First-principles data

With r2SCAN+rVV10, we obtain for rubidium copper trifluoride (P4/mbm) a spin polarisation of a current along its best direction of 0.0 %, a largest altermagnetic splitting of 0.00 eV, a mean altermagnetic splitting of 0.000 eV and a lead of the best altermagnetic order over the best other of -61.4 meV per magnetic atom.
With r2SCAN+U, we obtain for PdNi3O4 (Pm-3m) a volume of 9.9 Å³/atom.
With DFT (PBE), we obtain for MnMg2NaO4 (P4/mbm) an energy of formation of -1.99 eV/atom.
Calculations on FeH(OH)F2·H2O (C2/m) with r2SCAN+rVV10 yield a volume of 8.8 Å³/atom.
With r2SCAN meta-GGA, we obtain for IrRb2O4 (I4/mmm) a density of 6.44 g/cm³, a cohesive energy of 4.03 eV/atom and a states at Fermi level of 0.35 per eV per atom.
With DD-r2SCANH with spin-orbit coupling, we obtain for Al2BaSe4 (I422) an excess of the least direct gap over the band gap by DD-r2SCANH of 0.06 eV.
Calculations on CoBeNa2O4 (Pc) with r2SCAN meta-GGA yield a density of 3.19 g/cm³, an energy above competing phases of 64 meV/atom and a cohesive energy of 4.54 eV/atom.
With r2SCAN meta-GGA, we obtain for KSbAs2O8 (C2/m) an energy of formation of -1.51 eV/atom.
Calculations on Pd2CoZr6 (I4/mcm) with r2SCAN meta-GGA yield a density of 7.73 g/cm³, a cohesive energy of 5.59 eV/atom and a states at Fermi level of 1.033 per eV per atom.
With HSE06 hybrid DFT, we obtain for green phase Y211 a calculated least direct gap of 3.78 eV.
With r2SCAN meta-GGA, we obtain for Tc2Os2Sr3O12 (R32) a density of 7.20 g/cm³, an energy above competing phases of 33 meV/atom and a cohesive energy of 5.63 eV/atom.
With r2SCAN meta-GGA, we obtain for delafossite CuPrO2 a density of 5.57 g/cm³ and an energy above competing phases of 36 meV/atom.
With r2SCAN meta-GGA, we obtain for CsCuCdSe2 (I-4m2) a mass that the first step takes up as O2 of 1.1 %.
Calculations on AuRbSe (Cmcm) (start: r²SCAN) with G0W0 from r2SCAN yield a least direct gap by G0W0 from r2SCAN of 3.69 eV and an excess of the least direct gap over the band gap by G0W0 from r2SCAN of 0.30 eV.
Calculations on Cr3Si-type triniobium aluminide with DFT (PBE) yield a volume of 17.5 Å³/atom.
With r2SCAN meta-GGA, we obtain for Ag2TeI6 (Cc) a volume of 39.6 Å³/atom.
With r2SCAN meta-GGA, we obtain for Pb3Y2La3 (P63/mcm) an energy of formation of -0.73 eV/atom.
With r2SCAN meta-GGA, we obtain for NiFeLu (Imma) an energy of formation of -0.26 eV/atom.
Calculations on ordered SiSe0.5S1.5 (C2) with r2SCANh yield a volume of 23.3 Å³/atom.
With r2SCAN meta-GGA, we obtain for NiCuO2 (I41/amd) a volume of 9.5 Å³/atom.
Calculations on ZnNH (Cc) (gap: G0W0, wavelength: 589, thickness: 500) with r2SCAN with independent particles and G0W0's gap, at 589 nm yield a refractive index at 589 nm, if that lies below the direct gap of 2.13 and a birefringence at 589 nm, if that lies below the direct gap of 0.218.
Calculations on AuIrVTa5 (Pmm2) with r2SCAN meta-GGA yield a shear modulus of 110 GPa and a Young's modulus of 285 GPa.
Calculations on CdRbP (P-6m2) with HSEsol yield a volume of 29.4 Å³/atom.
Calculations on Pr3BaO4N (Cmc21) with DFT (PBE) yield a density of 6.43 g/cm³ and an energy above competing phases of 27 meV/atom.